DFT results

* the gas-phase oxidative addition Rh(C2H4)Cp + HI → RhH(C2H4)CpI: ωB97X-D3(BJ) product I-H distance for the bond that was broken 2.73 angstrom, I–H Mayer bond order in the product (broken bond) 0.03, Rh-I distance in the product (new bond) 2.60 angstrom, Mayer bond order (MBO) of the newly formed Rh–I bond in the product 0.88, Rh-H distance in the product (new bond) 1.53 angstrom, Mayer bond order (MBO) of the newly formed Rh–H bond in the product 0.81
* the gas-phase oxidative addition RhCl(CO)2 + HI → RhHClI(CO)2: ωB97X-D3(BJ) product I-H distance for the bond that was broken 2.94 angstrom, I–H Mayer bond order in the product (broken bond) 0.00, Rh-I distance in the product (new bond) 2.58 angstrom, Mayer bond order (MBO) of the newly formed Rh–I bond in the product 0.98, Rh-H distance in the product (new bond) 1.49 angstrom, Mayer bond order (MBO) of the newly formed Rh–H bond in the product 0.94
* the transition state of the gas-phase oxidative addition Rh(MeCp) + HI → RhH(MeCp)I, triplet path: ωB97X-D3(BJ) distance between the I and H atoms of the bond being broken 1.63 angstrom, I-H Mayer bond order (breaking bond) 0.90, Rh-I distance (forming bond) 2.66 angstrom, Mayer bond order of the incipient Rh···I bond 0.52, Rh-H distance (forming bond) 2.56 angstrom, Mayer bond order of the incipient Rh···H bond 0.06
* transition state for gas-phase oxidative addition of HI to Mo(CO)₅ to give MoHI(CO)₅, step 2 of 2 on the singlet surface: ωB97X-D3(BJ) distance between the I and H atoms whose bond is broken in the reaction 1.82 angstrom, Mayer bond order of the I–H bond broken in the reaction 0.52, Mo–I distance (bond formed in the reaction) 2.88 angstrom, Mo–I Mayer BO (bond made in the reaction) 0.60, Mo–H distance (bond formed in the reaction) 1.84 angstrom, Mo–H Mayer BO (bond made in the reaction) 0.39
* the gas-phase oxidative addition Rh(acac) + HI → RhH(acac)I, acac: acetylacetonate: ωB97X-D3(BJ) product I-H distance for the bond that was broken 2.85 angstrom, I–H Mayer bond order in the product (broken bond) 0.04, Rh-I distance in the product (new bond) 2.54 angstrom, Mayer bond order (MBO) of the newly formed Rh–I bond in the product 1.06, Rh-H distance in the product (new bond) 1.49 angstrom, Mayer bond order (MBO) of the newly formed Rh–H bond in the product 0.95
* the gas-phase oxidative addition Rh(CH2CHCH2)(CO) + HI → RhH(CH2CHCH2)I(CO): ωB97X-D3(BJ) product I-H distance for the bond that was broken 3.00 angstrom, I–H Mayer bond order in the product (broken bond) 0.03, Rh-I distance in the product (new bond) 2.59 angstrom, Mayer bond order (MBO) of the newly formed Rh–I bond in the product 0.89, Rh-H distance in the product (new bond) 1.49 angstrom, Mayer bond order (MBO) of the newly formed Rh–H bond in the product 0.93
* vapor-phase oxidative insertion of the acetylacetonate complex Ir(acac) into HI yielding IrH(acac)I, acac: acetylacetonate: ωB97X-D3(BJ) product I-H distance for the bond that was broken 2.99 angstrom, I–H Mayer bond order in the product (broken bond) 0.04, Ir-I distance in the product (new bond) 2.54 angstrom, Mayer bond order (MBO) of the newly formed Ir–I bond in the product 1.03, Ir-H distance in the product (new bond) 1.53 angstrom, Mayer bond order (MBO) of the newly formed Ir–H bond in the product 0.98
* reactant complex of the gas-phase oxidative addition Ru(CH3)Cp(CO) + HI → RuH(CH3)CpI(CO), S = 0: ωB97X-D3(BJ) distance between the I and H atoms whose bond is broken in the reaction 1.62 angstrom, Mayer bond order of the I–H bond broken in the reaction 0.93, Ru–I distance (bond formed in the reaction) 2.60 angstrom, Ru–I Mayer BO (bond made in the reaction) 0.66, Ru–H distance (bond formed in the reaction) 3.37 angstrom, Ru–H Mayer BO (bond made in the reaction) 0.03
* gas-phase oxidative addition Ir(MeCp) + HI → IrH(MeCp)I: ωB97X-D3(BJ) product I-H distance for the bond that was broken 2.94 angstrom, I–H Mayer bond order in the product (broken bond) 0.00, Ir-I distance in the product (new bond) 2.54 angstrom, Mayer bond order (MBO) of the newly formed Ir–I bond in the product 0.98, Ir-H distance in the product (new bond) 1.60 angstrom, Mayer bond order (MBO) of the newly formed Ir–H bond in the product 0.93
* the gas-phase oxidative addition Rh(CH2CHCH2)(CO)2 + HI → RhH(CH2CHCH2)I(CO)2: ωB97X-D3(BJ) (remark: the path may end in a higher isomer of the product) product I-H distance for the bond that was broken 4.28 angstrom, I–H Mayer bond order in the product (broken bond) 0.07, Rh-I distance in the product (new bond) 2.73 angstrom, Mayer bond order (MBO) of the newly formed Rh–I bond in the product 0.84, Rh-H distance in the product (new bond) 1.56 angstrom, Mayer bond order (MBO) of the newly formed Rh–H bond in the product 0.82